DFT results

We ran the RPA on formation and cohesion (on r2SCAN's orbitals) on orthorhombic CaNiIn<sub>4</sub> (Cmcm, No. 63) and found that its atomisation energy per atom within the random phase approximation (RPA) is 2.93 eV atom⁻¹.
We ran the RPA on formation and cohesion (on r2SCAN's orbitals) on HfTiGe4 (Amm2) and found that its atomisation energy per atom within the random phase approximation (RPA) is 4.81 eV atom⁻¹.